Compound, Space group, System, Functional, Remark, Result
In4AlGaP2As4, Cm, +1.5% biaxial strain in the (001) plane, HSE, -, lattice constant a 22.02 Å; lattice constant b 4.232 Å; lattice constant c 7.182 Å; density 4.841 g/cm³; mean distance to the nearest neighbour 2.527 Å; shortest distance from As to its first shell of neighbours 2.471 Å
orthorhombic CdMg₄Se₄Te, Imm2, -, r²SCAN, -, density 3.865 g/cm³; mean distance to the nearest neighbour 2.611 Å; lattice constant a 4.315 Å; lattice constant b 4.315 Å; lattice constant c 30.14 Å; mean distance from the Mg site to its 4 nearest neighbours 2.610 Å
orthorhombic Al₂NP, Pmn2₁, "biaxial ε∥ = +2%, (001) plane", r²SCAN, -, "energy relative to the unstrained cell 10.81 meV/atom; mean in-plane stress, positive in tension 5.809 GPa"
monoclinic As₂AuCs₄Cu, C2/m, under uniaxial strain of -0.75% in the [100] direction, GGA-PBEsol, without LO-TO splitting, highest zone-center phonon 268 cm⁻¹
tetragonal Al₅CuRh₄, P4/mmm, -, HSE, -, calculated band gap 0.00 eV
orthorhombic Ca₂MgTe₃, Immm, -, HSE, -, calculated band gap 2.48 eV
trigonal C₂CsKPd, P3m1, -, GGA-PBEsol, -, calculated smallest direct gap 1.603 eV
cubic HfNiPtZn, F-43m, "biaxial ε∥ = -1%, (111) plane", r²SCAN, -, lattice constant a 6.207 Å; density 13.83 g/cm³; mean distance to the nearest neighbour 2.666 Å; shortest distance from Ni to its first shell of neighbours 2.654 Å; longest distance from Ni to its first shell of neighbours 2.789 Å; strain normal to the (111) plane 1.250 %
orthorhombic iron(III) phosphide, Cmcm, -, r²SCAN, -, density of states within about 0.2 eV of the Fermi level 0.576 states/eV per atom; mean Fermi velocity 3.587 10⁵ m/s
rhombohedral AlGaO₃, R3c, -, PET-OMAD-S (machine-learned potential), -, elastic constant C44 108.7 GPa; Poisson's ratio (Hill average) 0.271; longitudinal speed of sound in a polycrystal 8.547 km/s; transverse speed of sound in a polycrystal 4.788 km/s; elastic Debye temperature 759.5 K
tetragonal CoPt₄, I4/mmm, -, PBEsol+SOC, -, "density of states within about 0.4 eV of the Fermi level 1.267 states/eV per atom; largest spin moment on one atom 1.937 μB; largest orbital moment on one atom, in size 0.069 μB"
Ni2CuAl, P4/mmm, -, GGA-PBEsol, -, volume 11.2 Å³ per atom